Simulation summary

- Ti2CN (I41/amd), one O atom captured by the N monovacancy, oxygen with 6 Ti in its first coordination shell: r²SCAN energy quantum of the softest of the three localised oxygen vibrations with the host held fixed 47 meV, intermediate ħω of the three localized O modes in a rigid host lattice 47 meV, highest of the three localised-mode energies of oxygen (frozen host) 49 meV